Computed values

gaseous W(NH2)2, name: diamidotungsten; B2GP-PLYP-D3(BJ)//ωB97X-D3(BJ) (remark: not checked against measurements; a ground state's spin is unsure); IP_vert 7.39 eV; IP_ad 6.41 eV; adiabatic electron affinity 0.73 eV
gaseous OsMe2, name: dimethylosmium; B2GP-PLYP-D3(BJ)//ωB97X-D3(BJ) (remark: not checked against measurements); IP_vert 7.54 eV; IP_ad 7.51 eV; adiabatic electron affinity 1.02 eV; VDE of the anion 1.97 eV
gaseous PhCF3, name: trifluoromethylbenzene; r²SCAN-D4//ωB97X-D3(BJ) (remark: this method's mean absolute error is over its lab check's limit); IP_vert 9.67 eV
gaseous InH2(NEt2), name: (diethylamido)dihydridoindium; r²SCAN-D4//ωB97X-D3(BJ) (remark: not checked against measurements); IP_vert 7.57 eV; IP_ad 6.92 eV; adiabatic electron affinity 0.60 eV; VDE of the anion 1.22 eV
gaseous SeO2Br, name: bromodioxoselenium; B2GP-PLYP-D3(BJ)//ωB97X-D3(BJ) (remark: not checked against measurements); IP_vert 11.45 eV; adiabatic ionization energy (rearranged cation) 8.96 eV; electron affinity (vertical) 3.94 eV; adiabatic electron affinity 4.51 eV; VDE of the anion 4.68 eV
gaseous ZnEt2, name: diethylzinc (DEZ); PBE0-D3(BJ)//ωB97X-D3(BJ); IP_vert 8.40 eV
gaseous Cr(OH), name: hydroxochromium; r²SCAN-D4//ωB97X-D3(BJ) (remark: not checked against measurements); IP_vert 7.94 eV; IP_ad 7.84 eV; electron affinity (vertical) 0.50 eV; adiabatic electron affinity 0.52 eV; VDE of the anion 0.55 eV
gaseous GeOCl, name: chlorooxogermanium; B2GP-PLYP-D3(BJ)//ωB97X-D3(BJ) (remark: not checked against measurements); IP_vert 10.57 eV; IP_ad 9.15 eV; electron affinity (vertical) 3.28 eV; adiabatic electron affinity 3.71 eV; VDE of the anion 4.12 eV
gaseous ZrF2(NH2), name: amidodifluorozirconium; r²SCAN-D4//ωB97X-D3(BJ) (remark: not checked against measurements); IP_vert 7.22 eV; IP_ad 7.05 eV; electron affinity (vertical) 0.40 eV; adiabatic electron affinity 0.45 eV; VDE of the anion 0.46 eV
gaseous Si(CH2SiMe3)Cl3, name: trichloro(trimethylsilylmethyl)silane; ωB97M-V//ωB97X-D3(BJ) (remark: not checked against measurements); IP_vert 10.50 eV; IP_ad 9.46 eV; VDE of the anion 2.51 eV
gaseous SiMe2(vinyl), name: dimethyl(vinyl)silicon; PBE0-D3(BJ)//ωB97X-D3(BJ) (remark: not checked against measurements); IP_vert 7.09 eV; IP_ad 6.19 eV; electron affinity (vertical) 0.41 eV; adiabatic electron affinity 0.87 eV; VDE of the anion 1.41 eV
gaseous Sn(SiH3)4, name: tetrakis(silyl)tin; PBE0-D3(BJ)//ωB97X-D3(BJ) (remark: not checked against measurements); IP_vert 9.06 eV; IP_ad 8.28 eV; adiabatic electron affinity 0.63 eV; VDE of the anion 1.79 eV
gaseous ZrHCl2, name: dichlorohydridozirconium; r²SCAN-D4//ωB97X-D3(BJ) (remark: not checked against measurements); IP_vert 7.97 eV; IP_ad 7.58 eV; electron affinity (vertical) 1.13 eV
gaseous In(CH2tBu)Cl2, name: dichloro(neopentyl)indium; B2GP-PLYP-D3(BJ)//ωB97X-D3(BJ) (remark: not checked against measurements); IP_vert 10.00 eV; electron affinity (vertical) 0.13 eV; adiabatic electron affinity 1.55 eV; VDE of the anion 2.52 eV
gaseous MnI(CO)3, name: tricarbonyliodomanganese; B2GP-PLYP-D3(BJ)//ωB97X-D3(BJ) (remark: not checked against measurements; the double hybrid and the other functionals disagree; a ground state's spin is unsure); IP_vert 9.62 eV
gaseous SeMe(SiH3), name: methyl(silyl)selenium; ωB97M-V//ωB97X-D3(BJ) (remark: not checked against measurements); IP_vert 8.73 eV; IP_ad 8.49 eV; electron affinity (adiabatic, anion in loosely held pieces) 0.03 eV
gaseous AlEtCl2, name: dichloro(ethyl)aluminium; ωB97M-V//ωB97X-D3(BJ); IP_vert 10.54 eV; IP_ad 9.53 eV
gaseous GeCp(OH), name: (cyclopentadienyl)(hydroxo)germanium; CCSD(T)//ωB97X-D3(BJ) (remark: not checked against measurements); IP_vert 8.84 eV; adiabatic ionization energy (rearranged cation) 8.33 eV; AEA (anion rearranges) 0.33 eV; vertical detachment energy of the rearranged anion 0.89 eV
gaseous Ph, name: phenyl radical; PBE0-D3(BJ)//ωB97X-D3(BJ) (remark: not checked against measurements); IP_vert 9.16 eV; electron affinity (vertical) 0.49 eV; VDE of the anion 1.29 eV
gaseous Co(MeCp)H, name: hydrido(methylcyclopentadienyl)cobalt; B2GP-PLYP-D3(BJ)//ωB97X-D3(BJ) (remark: not checked against measurements); IP_vert 8.29 eV; adiabatic ionization energy (rearranged cation) 6.98 eV; electron affinity (vertical) 1.20 eV; adiabatic electron affinity 1.39 eV; VDE of the anion 1.39 eV
gaseous Ga(allyl)2, name: bis(allyl)gallium; PBE0-D3(BJ)//ωB97X-D3(BJ) (remark: not checked against measurements); IP_vert 6.68 eV; IP_ad 5.97 eV; electron affinity (vertical) 1.11 eV; adiabatic electron affinity 1.54 eV; VDE of the anion 1.76 eV
gaseous Mo(NMe2)3, name: tris(dimethylamido)molybdenum; PBE0-D3(BJ)//ωB97X-D3(BJ) (remark: not checked against measurements); IP_vert 7.10 eV; electron affinity (vertical) 0.04 eV; adiabatic electron affinity 0.13 eV; VDE of the anion 0.12 eV
gaseous BCl2(AsH3), name: (arsine)dichloroboron; ωB97M-V//ωB97X-D3(BJ) (remark: not checked against measurements); IP_vert 6.44 eV; IP_ad 5.88 eV; electron affinity (vertical) 0.21 eV; adiabatic electron affinity 1.27 eV; VDE of the anion 2.20 eV
gaseous MoF2Cl2, name: dichlorodifluoromolybdenum; PBE0-D3(BJ)//ωB97X-D3(BJ) (remark: not checked against measurements); IP_vert 9.39 eV; IP_ad 9.06 eV; electron affinity (vertical) 1.47 eV; adiabatic electron affinity 2.49 eV; VDE of the anion 3.62 eV